bare Cu(111) versus amorphous SiO2 with 4.1 OH per nm², initial uptake of bis(cyclopentadienyl)cobalt after the inhibitor aniline (100 Pa; a layer with a one-molecule gap in each cell wherever it stays), precursor at 10 Pa
functional: transition-state theory on optB88-vdW//r²SCAN+rVV10 (no better than guessing on published processes)
remark: r2SCAN+rVV10 missed its lab check on sticking probabilities; first steps on ideal surfaces, not a film's selectivity; one patch of a glass that a learned potential made; the slab has a lower form; this approach missed its lab check on selectivity; uptake on Cu(111) is rough
log10 of the ratio of the uptake rate on Cu(111) to that on SiO<sub>2</sub> at 150 °C: 2.2
log10 of the ratio of the uptake rate on Cu(111) to that on SiO<sub>2</sub> at 250 °C: 0.6
log10 of the ratio of the uptake rate on Cu(111) to that on SiO<sub>2</sub> at 350 °C: -0.5